Within PBEsol, the (10-10) hexagonal YScPt surface [P-62m, #189] (t_film = 6.1 Å) is found to have a mean density of states in a window of roughly ±0.2 eV centred on E_F of 1.591 states/eV per atom.
the (0 0 1) orthorhombic Sc3As2S surface [Immm, #71] (t_film = 11.3 Å) was studied in r²SCAN, where its mean density of states in a window of roughly ±0.2 eV centred on E_F equals 0.448 states/eV per atom.